## cubic copper in No. 225, free-standing (110) nanofilm (thickness 1.14 nm), 9 atomic layers, with 5.5 Cl atoms/nm² adsorbed in an ordered layer on the top face
RPBE on rescaled r2SCAN geometries results
density of states at the Fermi level (per atom of the conductor): 0.355 states/(eV atom)

## complex formed between NbI<sub>5</sub> and SiCl<sub>3</sub> prior to the gas-phase abstraction yielding NbI<sub>4</sub> and SiCl<sub>3</sub>I, doublet
ωB97X-D3(BJ) results
Nb-I distance (bond that the reaction breaks): 2.64 Å
Nb-I Mayer bond order (bond that the reaction breaks): 1.22
Si-I distance (bond that the reaction forms): 3.60 Å
Si-I Mayer bond order (bond that the reaction forms): 0.06

## decomposition of AlH(CH<sub>3</sub>)<sub>2</sub>* to Al(CH<sub>3</sub>)<sub>2</sub>* + H* over Al/Sc-terminated Al<sub>3</sub>Sc(111) in the presence of preadsorbed atomic bromine (8.6 atoms/nm²), 1.16 nm² cell
harmonic transition-state theory on optB88-vdW//rev-vdW-DF2 results
remark: the same calculation in rev-vdW-DF2 missed its lab check on clean surfaces' barriers; the saddle has no imaginary mode on a rigid slab
log10 of the forward rate constant in s⁻¹ (200 °C): 12.7
log10 of the forward rate constant in s⁻¹ (300 °C): 12.6
log10 of the forward rate constant in s⁻¹ (400 °C): 12.6

## cubic aluminum in No. 225, F–F complex, with each F sitting off-centre in its own Al vacancy,, 108-site supercell, 2.28 Å apart, on lattice sites 4.88 Å apart, sharing 2 host neighbours, each F beside 3 Al
PBEsol on rescaled r2SCAN geometries results
remark: the same calculation in r2SCAN missed its lab check on indium's pairs in Cu and Ag; may include binding to the vacancy beside F; the interaction reaches far, so further shells and periodic images may matter
binding energy (positive if they attract): 0.314 eV

## gaseous AlF3(PMe3), name: trifluoro(trimethylphosphine)aluminium
binary-encounter-Bethe (BEB) theory on Hartree-Fock orbitals with an ωB97M-V threshold results
remark: this method missed its lab check
peak total electron-impact ionization cross section: 15.4 Å²

## bare tetragonal W2N(001), of the β-Mo2N type, etch step *W + *NH2 + HF(g) → *W-F + NH3(g) (HF turning NH2 into NH3; once the site has reacted with 2 HF), 1.46 nm² cell
rev-vdW-DF2//r2SCAN+rVV10 results
remark: not checked against measurements; a better way to the gas may need less; a higher saddle may lie on the way; its electronic state is in doubt; the surface is metastable, as it has a lower form
overall barrier (largest rise from any state to a later one, desorption included): 1.81 eV

## rutile SnO2 in P42/mnm, vanadium (V, which isn't a vacancy) on Sn's site, net spin 0 μB at charge +1 and 1 μB at charge 0
r2SCAN + one-dimensional multiphonon theory with HSE06 coupling results
remark: other routes probably dominate; such values missed their lab check badly, and real capture can be far faster
direct multiphonon capture cross-section at 300 K (hole capture at charge 0): 3.8e-18 cm²

## oxygen vacancy with incorporated hydrogen near the interface of amorphous HfO<sub>2</sub> on amorphous SiO<sub>2</sub>, model 2, 0.3 Å into the amorphous HfO2 from interface 1
HISS results
remark: one site in one model; shallow levels aren't counted; the passivant doesn't stay bonded at the defect
stable charge with the Fermi level at the VBM of amorphous HfO2: 3 e
stable charge with the Fermi level at the CBM of amorphous HfO2: -1 e

## bare Mo(110), F atom (in C2H6FSi; bonded to Si, and to Mo of the surface) of reacted SiMe3F (split into C2H6FSi (on Mo) and CH3 (on Mo)), coverage 0.89 per nm²
RPBE ΔSCF on r2SCAN+rVV10 geometries results
remark: not checked against measurements; other products may be lower
core-level F 1s binding-energy shift (relative to F bonded to Si in gaseous SiMe3F, after adding the adsorbate-free surface's work function): -1.83 eV

## 8-formula-unit perovskite SrZrO<sub>3</sub> cell containing 1 La and 1 Na in place of Sr atoms, lowest arrangement found, stress-free, space group Pm, pseudocubic axes a ≤ b ≤ c
PBEsol results
remark: the same calculation in r2SCAN+rVV10 missed its lab check; the cell is polar, so this may be a frozen ferroelectric's response
soft-mode frequency along a: 136 cm-1
soft-mode frequency along b: 210 cm-1
soft-mode frequency along c: 81 cm-1
soft-mode share of the ionic permittivity along a: 0.11
soft-mode share of the ionic permittivity along b: 0.15
soft-mode share of the ionic permittivity along c: 0.13

## Hf<sub>0.5</sub>Zr<sub>0.5</sub>O<sub>2</sub> in the tetragonal P42/nmc phase with 3.12% anion-site N substitution and compensating vacancies on 1.56% of the O sites, clamped to the polar phase's (111) plane at +2% biaxial strain, in its own lowest orientation, one quasi-random Hf16Zr16O61N2 cell
r2SCAN+rVV10 results
remark: this method missed its lab check; the tetragonal cell is distorted, and is tetragonal only on average; linear only in small fields
mean static permittivity (at fixed strain): 31.2
static permittivity normal to the film (at fixed strain, with its fourfold axis at about 55° to the film's normal): 26.8
lowest principal static permittivity (at fixed strain): 20.2
middle principal static permittivity (at fixed strain): 32.5
highest principal static permittivity (at fixed strain): 41.0

## NiSi in Pnma, O-O pair (O off-centre on a vacant Ni site), MnP type structure, 96-site supercell, 2.31 Å apart, on lattice sites 2.65 Å apart, sharing 1 host neighbour, each O beside 3 Si
RPBE on rescaled r2SCAN geometries results
remark: not checked against measurements; may include binding to the vacancy beside O
binding energy (positive if they attract): 1.348 eV